Simulation summary

Pd5Al2 in C2/c, platinum atom occupying a palladium lattice site (12-fold site), substituted fraction x = 1/20 by PBEsol => lattice constant a 8.219 Å, lattice constant b 12.09 Å, lattice constant c 5.464 Å, mean distance from the doped site to its 12 nearest neighbours 2.700 Å, change in volume per atom 0.196 %
LaPdSn2 in Cmcm, (001) surface, 9.3 Å film by r2SCAN+SOC => density of states within about 0.2 eV of the Fermi level 0.524 states/eV per atom
Sc3SiSe, film, in (100) orientation,, roughly 15 angstroms thick, using the ordered phase's crystallographic axes, outermost scandium atoms replaced by yttrium by MS0 => density of states within about 0.2 eV of the Fermi level 0.932 states/eV per atom
Bi2Sb2STe5, neutral vacancy on the bismuth sublattice (next to 2 S and 4 Te) in a sheet, 20 atoms per supercell by r2SCAN => height between the outermost atoms 7.638 Å
USeO5 in P21/m, sheet, 1 layer by MACE-MPA-0+D3(BJ) (machine-learned potential) => formation energy -2.18 eV per atom
V2Sn3Te10 in C2/m by PBEsol => computed band gap 0.00 eV
IrPS3Se in C2/m, two-dimensional crystal, 2-layer slab by HSE06+D3 => cleavage energy 0.26 J/m²
CaMgSn in P4/nmm, arsenic atom occupying a tin lattice site, substituted fraction x = 1/8 by HSE06 (remark: doubtful: it includes the strain energy of another functional's geometry) => substitution energy -0.48 eV
CoNi4 in R-3m, (10-11) surface, 4.2 Å film by r2SCAN => work function 4.58 eV
Fe2PtPdNi2 in P4/mmm by HISS => density of states within about 0.2 eV of the Fermi level 0.316 states/eV per atom, spin polarisation near the Fermi level -34.65 %, largest spin moment on one atom 3.384 μB
Lu4AlGa3C4 in Cm by r2SCAN => bulk modulus 115 GPa
Zr3TaN2 in Cmcm, (100) surface, 11.4 Å thin film by HISS => work function 3.34 eV
Mn6SiGeC2 in I-42m by PBEsol (remark: doubtful) => density of states within about 0.4 eV of the Fermi level 0.671 states/eV per atom, spin polarisation near the Fermi level 0.64 %, largest spin moment on one atom 1.507 μB, energy of mixing from Mn3GeC and Mn3SiC in the I4/mcm structure 2.234 meV/atom
Sr2H3NO6 in P-62m, K substituting for Sr, 1 in 4 by r2SCAN => net spin moment of the cell 1 μB, largest spin moment on one atom 0.070 μB
Sr2HfTe4 in Pbam, (010) surface, 13.1 Å film by LDA => electron affinity 3.85 eV
Sc4Pd5Ag in P4/mmm by PET-OMat-S (machine-learned potential) => formation energy -0.79 eV per atom
Fe3Al2Si3 in P-1, tungsten atom occupying an iron lattice site (8-fold site), substituted fraction x = 1/12 by vdW-DF-cx (remark: doubtful: the moment doesn't fit the electron count, so bands are partly filled on this k-mesh) => net spin moment of the cell 0.973 μB, largest spin moment on one atom 0.309 μB
Hf2MoRu in P4/mmm, Mn substituting for Ru, 1 in 8 by r2SCAN => substitution energy 1.97 eV
Si2Te in Cmcm by LDA => density of states within about 0.2 eV of the Fermi level 0.166 states/eV per atom
Sr2Cu2CoO2Se2 in I4/mmm, (100) surface, 3.9 Å thin film by PBEsol => density of states within about 0.2 eV of the Fermi level 0.551 states/eV per atom, spin polarisation near the Fermi level -87.10 %, largest spin moment on one atom 2.098 μB
MgTaRu2 in Fm-3m, (110) surface, 6.6 Å thin film by PBEsol+DMFT => largest lasting moment of a d shell in the paramagnet 0.107 μB, largest instantaneous moment of a d shell 1.460 μB, mass enhancement of the quasiparticles 1.160
BaCa3Sb2O in I4mm by LDA => elastic constant C33 54.33 GPa, elastic constant C44 22.11 GPa, highest zone-centre vibration of the computed cell 323.6 cm⁻¹, Poisson's ratio (Hill average) 0.246, longitudinal speed of sound in a polycrystal 4.257 km/s, transverse speed of sound in a polycrystal 2.472 km/s
Ti in P6/mmm, Bi substituting for Ti (11-fold site), 1 in 36 by r2SCAN+rVV10 => substitution energy 0.17 eV
Cd6Zn6S9TeSe2 in P31m by rev-vdW-DF2 (remark: doubtful: it includes the strain energy of another functional's geometry) => formation energy -0.73 eV per atom